AlCu5P (space group P4/mmm, #123) by HSE12s -> average DOS within approximately ±0.4 eV of the Fermi level 0.233 states/eV per atom
Sc2Bi3SbTe9 (space group P1) by HSE06+D3(BJ) -> calculated width of the largest electronic gap close to EF 1.351 eV, calculated occupied-unoccupied gap 1.351 eV
AlHg2AgS4(100) surface (space group I-42m, #121), 14.4 Å film by hybrid DFT (HSE06) -> electron affinity χ 4.97 eV
HfAu5 (space group C2/m), neutral Au vacancy (site 3 of 3), 36-atom cell by BEEF-vdW -> average DOS within approximately ±0.4 eV of the Fermi level 0.449 states/eV per atom
HfNi4Si2 (space group P42/mnm), Sn substituting for Si, 1 in 8 by r2SCAN+SOC -> average DOS within approximately ±0.4 eV of the Fermi level 0.714 states/eV per atom
Zn6S5Se (space group C222) by hybrid DFT (HSE06) -> unit-cell edge length a 5.472 Å, length of lattice vector b 16.41 Å, c lattice constant 5.471 Å
RuTi2B2 (space group P4/mbm, #127) by HISS -> calculated bandgap energy 0.00 eV
ordered SrAg2In1.5Al0.5 (space group P-4m2, #115), neutral antisite In on the Ag sublattice (In(Ag)) (site 1 of 3), 30-atom cell by hybrid DFT (HSE06) -> average DOS within approximately ±0.4 eV of the Fermi level 0.410 states/eV per atom
TiTe2 (space group P6_3mc, #186), sheet, 1 layer by rVV10 -> average DOS within approximately ±0.2 eV of the Fermi level 0.506 states/eV per atom
Ca3LaPt8 (space group P3m1), neutral Pt vacancy (site 1 of 4), 36-atom cell, from the pure elements by DFT (r2SCAN) -> ΔEf 1.55 eV
Cu4Zn4Al (space group I4/mmm), (100) surface, 7.8 Å film by hybrid DFT (HSE06) (remark: doubtful) -> average DOS within approximately ±0.2 eV of the Fermi level 0.347 states/eV per atom
Pb3Se2Te(110) surface (space group P2/m, #10), 3.8 Å film by hybrid DFT (HSE06) -> surface energy σ 0.41 J/m^2
Ga2Ni4Sr (space group I4/mcm, #140) by DFT (r2SCAN) -> calculated bandgap energy 0.00 eV
Ti4Si2CdSb5 (space group C2), close pair by TM (remark: doubtful: it includes the strain energy of another functional's geometry) -> energy of the pair relative to the two isolated defects 0.319 eV
InGaTe2 (space group P3m1), sheet, 1 layer by rev-vdW-DF2 (remark: doubtful) -> electron affinity χ 4.22 eV
Al3Cu2CoZrHf2(110) surface (space group Amm2, #38), 5.6 Å film by WC -> average DOS within approximately ±0.2 eV of the Fermi level 0.848 states/eV per atom
BaSI(010) surface (space group C2/m, #12), 12.7 Å film by SOGGA -> electron affinity χ 2.88 eV
Mo2SeTe3 (space group C2/m), sheet, 2 layers by rev-vdW-DF2 -> calculated Eg^dir 1.016 eV
AlCuTe2 (space group I-42d, #122), substitutional Mo impurity at the Cu site (Mo(Cu)), 1 in 8 by DFT (PBEsol) (remark: doubtful: a missing or small moment may come from starting with too little spin, or none) -> calculated occupied-unoccupied gap 0.000 eV
InZnNO(100) surface (space group Pca2_1, #29), 14.7 Å film by hybrid DFT (HSE06) -> calculated Eg^dir 1.438 eV
ordered Cd0.75Hg0.25Te (space group Amm2, #38), substitutional Ag impurity at the Hg site (Ag(Hg)), 1 in 4 by DFT (PBEsol) (remark: doubtful) -> ΔE_sub 0.59 eV
Bi2Zn2Ba(100) surface (space group I4/mmm, #139), 10.0 Å film by hybrid DFT (HSE06) (remark: doubtful: it includes the strain energy of another functional's geometry) -> surface energy σ 0.34 J/m^2
Zn4Cu2Mg(10-11) surface (space group R-3m, #166), 10.8 Å film by DFT (r2SCAN) -> calculated bandgap energy 0.00 eV
Ti3PtO (space group I4/mcm), neutral O vacancy, 40-atom cell, from the pure elements by DFT (PBEsol) -> ΔEf 5.90 eV